DFT results

Formula & Case & Functional & Remark & Result \\
\hline
pristine (100) surface of TiN & dicarbonyl(cyclopentadienyl)(ethyl)ruthenium adsorbed on a full inhibitor layer of bis(dimethylamino)dimethylsilane (bound by SiMe2(NMe2)2 → SiC4H12N* + C2H6N*; 1.1 per nm²), 1.78 nm² periodic slab, gas held at 10 Pa & transition-state theory on optB88-vdW//r2SCAN+rVV10 & not checked against measurements; its electronic state is in doubt; with estimated vibrations & log10(equilibrium coverage) of the molecularly adsorbed species at 250 °C, as a fraction of sites and with reactions neglected -5.4 \\
(2×1)-O/W(110) with 1/2 ML of O at 3-fold sites & bis(ethylcyclopentadienyl)ruthenium adsorbed on a full inhibitor layer of aniline (bound by aniline → C6H6N* + ½ H2; 3.5 per nm²), 1.70 nm² periodic slab, gas held at 10 Pa & transition-state theory on rev-vdW-DF2//r2SCAN+rVV10 & not checked against measurements; with estimated vibrations & log10(equilibrium coverage) of the molecularly adsorbed species at 250 °C, as a fraction of sites and with reactions neglected -10.9 \\
bare Cu(111) surface & tricarbonyl(1,3-cyclohexadiene)ruthenium adsorbed on a full inhibitor layer of butanethiol (bound by BuSH → C4H9S* + ½ H2; 6.1 per nm²), less one molecule per cell,, 1.48 nm² periodic slab, gas held at 10 Pa & transition-state theory on optB88-vdW//r2SCAN+rVV10 & not checked against measurements; with estimated vibrations & log10(equilibrium coverage) of the molecularly adsorbed species at 250 °C, as a fraction of sites and with reactions neglected -7.3 \\
bare Ru(0001) surface & bis(ethylcyclopentadienyl)ruthenium adsorbed on a full inhibitor layer of octylphosphonic acid (bound by OctPO3H2 → PC8H18O3* + ½ H2; 5.7 per nm²), less one molecule per cell,, 1.57 nm² periodic slab, gas held at 10 Pa & transition-state theory on rev-vdW-DF2//r2SCAN+rVV10 & not checked against measurements; the reference layer relaxed to a lower form; with estimated vibrations & log10(equilibrium coverage) of the molecularly adsorbed species at 250 °C, as a fraction of sites and with reactions neglected -9.3 \\
Si(100)-(2×1), with one NH2 and one H on each dimer, and every NH2 on the same side of the row & bis(cyclopentadienyl)ruthenium adsorbed, 1.18 nm² cell, gas at 10 Pa & transition-state theory on ωB97M-V//r2SCAN+rVV10 & not checked against measurements & log10(equilibrium coverage) of the molecularly adsorbed species at 250 °C, as a fraction of sites and with reactions neglected -6.2 \\
amorphous HfO2 with 6.7 OH per nm² & HfCl4 adsorbed on a full inhibitor layer of 1,3-dimethylimidazol-2-ylidene (bound by IMe + H* → C5H9N2*; 0.8 per nm²), 1.19 nm² cell, gas at 10 Pa & transition-state theory on ωB97M-V//r2SCAN+rVV10 & not checked against measurements; one patch of a glass that a learned potential made; with estimated vibrations & log10(equilibrium coverage) of the molecularly adsorbed species at 250 °C, as a fraction of sites and with reactions neglected 0.0 \\
amorphous SiO2 surface with an OH density of 4.1 nm⁻² & MoO2Cl2 adsorbed on a full inhibitor layer of (dimethylamino)dimethyl(octyl)silane (bound by SiMe2(nOct)(NMe2) + H* → SiC10H23* + C2H7N; 2.8 per nm²), 1.45 nm² periodic slab, gas held at 10 Pa & transition-state theory on rev-vdW-DF2//r2SCAN+rVV10 & not checked against measurements; one patch of a glass that a learned potential made; the slab has a lower form; with estimated vibrations & log10(equilibrium coverage) of the molecularly adsorbed species at 400 °C, as a fraction of sites and with reactions neglected -9.0 \\